[r2SCAN+rVV10 with HSE06 band edges] cubic CdF2 (111)/orthorhombic Y3TaO7 (110): valence band discontinuity ΔE_v (positive if higher in CdF2) = -2.66 eV, conduction band discontinuity ΔE_c (positive if higher in CdF2) = -2.50 eV
[r2SCAN+rVV10 with HSE06 band edges] cubic AgCl (100)/rhombohedral KBrO3 (11-20): valence band discontinuity ΔE_v (positive if higher in AgCl) = 1.33 eV, conduction band discontinuity ΔE_c (positive if higher in AgCl) = -1.09 eV